Calculated properties

PBE0-D3(BJ) run on gaseous Ru(C2H4)(CO)4 finished: minimum Ru-C distance from the central atom to a ligand = 1.930 Å, longest Ru–C distance from central atom to ligand = 2.217 Å, IAO atomic charge at the Ru centre = 0.57 e, q(Ru) of the central atom from Bader analysis = 0.75 e
ωB97X-D3(BJ) run on gaseous RuCpH⁻, doublet, anion of: (cyclopentadienyl)hydridoruthenium (remark: a ground state's spin is unsure) finished: length of the shortest bond between central Ru and ligand C = 2.131 Å, longest Ru–C distance from the central atom to a ligand = 2.280 Å, centre-to-ligand Ru–H distance = 1.726 Å, Cp(centroid)–Ru–H angle = 139 °